First-principles data

Ba2OsBiO6 in R-3, +1.5% uniaxial strain along [1-100], other dimensions held
functional: DFT (r2SCAN)
remark: not the ground state; without LO-TO splitting
highest optical phonon frequency at Γ: 719 cm-1